{"formula": "NbC/AlN (14 ML)/GaN at −2% strain with In in channel layer 7", "xc": "PBE", "remark": "planes in order from the GaN", "2DEG sheet density [10¹²/cm²]": 23.0, "average potential barrier height [eV]": 1.98, "smallest buckling amplitude among the nitride planes [Å]": 0.60, "depth of the confined electron gas [Å]": 14.5, "energy splitting between quantized subbands [eV]": 0.599}